Simulation summary

missing arsenic atom near the interface of In₀.₅Al₀.₅As coherently grown on In₀.₅Ga₀.₅As(001), 8.1 Å into the In0.5Al0.5As from interface 2, at a site bonded to 2 Al + 2 In, Fermi level at the VBM of In0.5Ga0.5As, against grey As by r2SCAN (remark: one site in one model; includes a wider rearrangement of the stack; not checked against measurements) -> formation energy, charge state -2 4.89 eV
SiClN(C(CH3)(NCH(CH3)2))(CH(CH3)2) adsorbed on Ni/Si-terminated NiSi(010) (axes b < a < c) by optB88-vdW//rev-vdW-DF2 (remark: the same calculation in rev-vdW-DF2 missed its lab check) -> formation energy, gas references CH₄, NH₃, SiH₄, HCl and H₂ 3.20 eV
As vacancy near the interface of Al₂O₃ on As-terminated GaAs(001), 0.7 Å into the GaAs from interface 1, the upper As-terminated (001) face of GaAs against Al2O3, at a site bonded to 2 Al + 2 Ga, Fermi level at the VBM of GaAs, against grey As by HSE06 (remark: one site in one model; the carrier is trapped on other atoms nearby; not checked against measurements) -> formation energy, charge state -2 4.90 eV
Ge on Si's site near the interface of pseudomorphic Si0.5Ge0.5 on Si(001), 0.7 Å into the Si from interface 1, at a site bonded to 1 Ge + 3 Si, Fermi level at the VBM of Si0.5Ge0.5, against Ge and Si by r2SCAN (remark: one site in one model; not checked against measurements) -> formation energy, charge state 0 0.03 eV
interstitial oxygen in amorphous gallium zinc oxide (Ga:Zn = 1:2), site adopting a peroxide structure at charge 0, where one O sits 1.94 and 1.94 Å from two Ga and the other 2.05 and 2.06 Å from two Zn, electron chemical potential at the CBM, energies relative to ½O₂ by r2SCAN (remark: a learned potential made the glass; not checked against measurements, and a related check on crystals missed; one site in one model; a lower form exists; includes a lasting rearrangement of the glass) -> formation energy of the defect in the -2 charge state -1.79 eV
fluorine substituting for oxygen in amorphous indium gallium zinc oxide (In:Ga:Zn = 2:3:1), original O coordination: 1 Ga at 1.86 Å, 1 Zn at 2.05 Å, 2 In at 2.10 and 2.30 Å, electron chemical potential at the CBM, referred to half a molecule each of F₂ and O₂ by HSE06 (remark: a learned potential made the glass; not checked against measurements; one site in one model) -> formation energy of the defect in the +1 charge state -0.89 eV
Al(CH₃)₂_ad on the RhAl(110) facet terminated by both Al and Rh and already bearing F adatoms at an areal density of 11.9 nm⁻², simulation cell of 1.01 nm² in the surface plane by optB88-vdW//rev-vdW-DF2 (remark: the same calculation in rev-vdW-DF2 missed its lab check on clean surfaces; the surface itself rearranges; the layer rearranges into a lower form than its reference; an adsorbed state may be short-lived; the layer has a lower arrangement that the search missed; may include a further rebuilding of the surface) -> formation energy, ΔE_form, using solid Al, CH₄ gas and H₂ gas as references -1.70 eV
Si vacancy near the SiO₂/Si₀.₇₅Ge₀.₂₅(110) interface (Si₀.₇₅Ge₀.₂₅ strained to Si), d = 8.7 Å from interface 1 into Si₀.₇₅Ge₀.₂₅, Ge_3Si_1 coordination, Fermi level at the Si₀.₇₅Ge₀.₂₅ valence-band maximum, Si reference by r2SCAN (remark: one site in one model; not checked against measurements) -> formation energy, charge state +2 3.91 eV, formation energy, charge state 0 3.19 eV, formation energy, charge state -1 3.53 eV, formation energy, charge state -2 4.16 eV, formation energy, charge state -3 5.12 eV
O_i in amorphous InGaZnO₄ with a low mass density of 5.53 g/cm³, at a site where it rests at charge 0 as a peroxide ion, with O bonded to Zn at 1.98 Å, In at 2.17 Å, and O bonded to Ga at 1.99 Å, Zn at 2.05 Å, In at 2.57 Å, Fermi level at the conduction band minimum, against ½O2 by r2SCAN (remark: a learned potential made the glass; not checked against measurements, and a related check on crystals missed; one site in one model) -> formation energy of the defect in the -2 charge state -0.73 eV
atomic Al adsorbed on Al-terminated Ni2Al3(10-11) by RPBE//rev-vdW-DF2 (remark: the same calculation in rev-vdW-DF2 missed its lab check) -> ΔEf (reference: Al(s)) -0.10 eV
CH2NC adsorbed on Si/Ti-terminated C54-TiSi2(131) (axes a < b < c) by RPBE//rev-vdW-DF2 (remark: the same calculation in rev-vdW-DF2 missed its lab check) -> E_form (ref. CH₄(g), NH₃(g), H₂(g)) 3.55 eV
CHCC adsorbed on Al/Cu-terminated θ-CuAl2(101) by rev-vdW-DF2 (remark: this method missed its lab check; the surface itself rearranges) -> formation energy ΔEf with respect to gaseous CH₄ and H₂ 4.89 eV
adsorbed Ir(CH₂CHCH) on IrAl(110) (mixed Al/Ir termination, Al(CH₃) precoverage 5.9 nm⁻²), simulation cell of 1.02 nm² in the surface plane by RPBE//rev-vdW-DF2 (remark: the same calculation in rev-vdW-DF2 missed its lab check on clean surfaces; the layer rearranges into a higher form than its reference, and a lower one may exist; an adsorbed state may be short-lived) -> formation energy, ΔE_form, using solid Ir, CH₄ gas and H₂ gas as references 4.42 eV, change in adsorption energy relative to the clean surface (positive = weaker binding) 0.10 eV
interstitial F in amorphous In-Ga oxide (In:Ga = 1:1), at a site where it rests at charge -1 as a fluoride ion, with F bonded to Ga at 2.00 Å, Ga at 2.13 Å, In at 2.31 Å, Fermi level at the conduction band minimum, against ½F2 by DD-PBE0 (remark: a learned potential made the glass; not checked against measurements; one site in one model; includes a lasting rearrangement of the glass) -> formation energy of the defect in the -1 charge state -3.54 eV
cyclo[C(CH₂CH₃)CH₂CH₂CHCH]* on Al/Ru-terminated RuAl(110) by optB88-vdW//rev-vdW-DF2 (remark: the same calculation in rev-vdW-DF2 missed its lab check) -> formation energy ΔEf with respect to gaseous CH₄ and H₂ 4.79 eV
C vacancy near the SiO₂ interface on both polar faces of 4H-SiC (model 3), 3.2 Å into the 4H-SiC from interface 2, the C face, (000-1), of 4H-SiC against SiO2, at a site bonded to 4 Si, Fermi level at the VBM of 4H-SiC, against graphite by HISS (remark: one site in one model; a nearby site is lower; a lower state of another sort isn't counted; not checked against measurements) -> formation energy, charge state +1 3.30 eV